r²SCAN+rVV10 run on NaTaTe2 [P6_3/mmc] finished: energy cost of the most favourable interchange of two atoms of different species = 4.73 eV